First-principles data

Crystal, Symmetry, System, Functional, Result
tetragonal ZnBe2MgS4, "P-42m, No. 111", +1% biaxial strain in the (001) plane, rSCAN, atomic volume 17.7 A^3/atom
orthorhombic In2STe2, "Imm2, No. 44", -, r²SCAN, E_form -0.52 eV per atom
monoclinic In2BNAs2, "Cm, No. 8", -, LDA, E_form -0.16 eV per atom
cubic AlAg2NaF6, "Fm-3m, No. 225", -, r²SCAN, atomic volume 12.3 A^3/atom